Crystal	Space group	Theory	Result
orthorhombic Cs2Cd6As5	Imm2	DFT-r2SCAN	density 5.71 g/cm3; formation energy with respect to competing phases 145 meV per atom; cohesive energy per atom 1.95 eV per atom; DOS at the Fermi level 0.19 per eV per atom
tetragonal lutetium oxysulfate	I-42m	DFT-HSE06	theoretical Eg 7.01 eV
monoclinic barium orthotellurate	P21/c	DFT-r2SCAN	ΔEf -2.50 eV per atom
tetragonal BaPd2Cd2	I4/mmm	DFT-r2SCAN	electrical resistivity at 300 K 12.7 uOhm cm
Sr2HfSnO6	P21/c	DFT-r2SCAN	magnetic moment 0.00 Bohr magnetons per atom
cubic Sc4NiPt3	Im-3m	DFT-r2SCAN	spectral width of the hyperbolic region 0.00 eV; CIELAB chroma 31; L* colour parameter 74; a* value -2; CIE 1976 colour parameter b* 31; lowest plasma energy ħω_p over all polarisations 6.67 eV
monoclinic sodium metaborate	P21/c	DFT-PBEsol	magnetic moment 0.00 Bohr magnetons per atom
rhombohedral PbMgF6	R-3	r2SCAN+rVV10	lowest optical phonon frequency at Γ 126 cm⁻¹; ω_max(Γ) with LO–TO splitting 613 cm⁻¹
tetragonal Li2PtH2	I4/mmm	DFT-r2SCAN	magnetic moment 0.00 Bohr magnetons per atom
CuAsP	P21/c	r2SCAN, of the electrons alone, at long wavelengths	RI 4.130; birefringence magnitude 0.287
tetragonal KI4	P4/mcc	DFT-PBE	magnetic moment 0.00 Bohr magnetons per atom
tetragonal ordered K0.5Na0.5Cl	I41/amd	r2SCAN+rVV10	lowest optical phonon frequency 62 cm⁻¹; ω_max(Γ) with LO–TO splitting 261 cm⁻¹; ν(Na) for oscillation in unison with its own images 136 cm⁻¹
monoclinic Na3LuF6	Cm	r2SCAN+rVV10	theoretical Eg 6.57 eV
orthorhombic B2OS2	Cmcm	r2SCAN+rVV10	mean atomic volume 18.0 A^3/atom
monoclinic bismuth niobate	C2/c	DFT-r2SCAN	bulk modulus K 138 GPa
double perovskite Cs2NaYI6	Fm-3m	DFT-r2SCAN	ΔEf -1.70 eV per atom
orthorhombic TmAgS2	Pmma	r2SCAN+rVV10	density 5.93 g/cm3
MgCuAl3Sb4	P-43m	r2SCAN+rVV10	theoretical Eg 0.00 eV
orthorhombic RaPd2Ge	Pmmn	DFT-PBEsol	smallest principal value of the phonon-limited resistivity tensor at 300 K 15.58 uOhm cm; resistivity anisotropy ρ_max/ρ_min 10.28; Ziman resistivity ρe-ph at T = 77 K 4.94 uOhm cm; temperature coefficient of resistivity (TCR) due to electron-phonon scattering at 300 K 0.35 % per K; electron mean free time in the Drude model at 300 K 14.9 fs; ħω_p (PBEsol) 3.69 eV
cubic DyPd2Tl	Fm-3m	DFT-r2SCAN	density 12.32 g/cm3; formation energy with respect to competing phases 35 meV per atom; DOS at the Fermi level 0.48 per eV per atom
monoclinic Sb5Te4	C2/m	DFT-r2SCAN	magnetic moment 0.00 Bohr magnetons per atom
Ba2LuTaO6	Fm-3m	DFT-HSE06	theoretical direct band gap 5.05 eV
cubic NaPtH3	Pm-3m	a learned potential, which relaxed it where DFT didn't	volume from machine-learning force field relaxation without DFT refinement 9.13 A^3/atom; ML-potential formation energy at its own relaxed geometry -0.241 eV per atom; MLIP E_hull (MLIP-relaxed structure) 84 meV per atom
rhombohedral PbTiS2	R-3m	DFT-r2SCAN	mean atomic volume 22.4 A^3/atom